DFT results

Compound	Case	Functional	Remark	Mean length of the stretching bonds [Å]
α-cristobalite SiO2(101) surface with 4.9 single silanol groups per nm²	band of the O-H stretch of weakly hydrogen-bonded OH bonded to Si (the lower in wavenumber of 2 such; one mode per cell) at the reacting site after the step O-H* + MoOCl4 → O-MoOCl3* + HCl, lateral cell size 1.6 nm²	PBEsol	the product may have lower forms	0.985